1. CuNiO2 (R-3m): DFT-r2SCAN E_form -0.94 eV atom⁻¹
2. BeMnAl2O6 (P-1): r2SCAN+U, Reuss's bound at 300 K r2SCAN+U Reuss bulk modulus B_R at room temperature 217 GPa
3. CoTcO3 (C2/c): DFT-r2SCAN D_calc 6.50 g cm⁻³, decomposition energy (negative if stable) 71 meV/atom, energy of cohesion 5.31 eV atom⁻¹
4. NaCl-type LiBr: DFT-HSE06 E_form -1.67 eV atom⁻¹; vs measured: formation enthalpy = -83.9 kcal/mol (NaCl type, 298 K)